CdCaC2O6 [R-3]
functional: LDA
mixing energy relative to CaCO3 and CdCO3 in the R-3c structure: -0.565 meV atom⁻¹